DFT results

Compound  Space group  System  Method  Result
ordered Mg0.75Cd0.25O  R-3m, No. 166  -  PBEsol  elastic stiffness constant C33 311.4 GPa; elastic stiffness constant C44 78.00 GPa; Voigt-Reuss-Hill Poisson ratio ν_VRH 0.253; isotropic aggregate V_P 7.357 km/s; polycrystalline transverse sound velocity 4.229 km/s; Debye temperature Θ_D from the average sound velocity 643.2 K
MnO  R3m, No. 160  with the lattice vectors of CoO  HSE06  net magnetization 0.0 μB/atom